DFT results

Compound & Case & Method & Remark & ⟨τph-def⁻¹⟩ at 2 THz (IFC perturbation only) [ns⁻¹] & ⟨τph-def⁻¹⟩ at 3 THz (IFC perturbation only) [ns⁻¹] & ⟨τph-def⁻¹⟩ at 4 THz (IFC perturbation only) [ns⁻¹] & ⟨τph-def⁻¹⟩ at 6 THz (IFC perturbation only) [ns⁻¹] & ⟨τph-def⁻¹⟩ at 8 THz (IFC perturbation only) [ns⁻¹] & ⟨τph-def⁻¹⟩ at 12 THz (IFC perturbation only) [ns⁻¹] \\
\hline
4H-SiC & H-for-C substitution, 4H polytype, H displaced from the quasi-cubic C site, q = -1, defect density 1e20 cm^-3, without phonon-carrier scattering & r²SCAN + T-matrix and Boltzmann transport & this method missed its lab check on dopants that give free carriers; the defect's scattering is probably a little low; rough, as a distortion around the defect is nearly unstable & 23 & 410 & 88 & 200 & 120 & 130 \\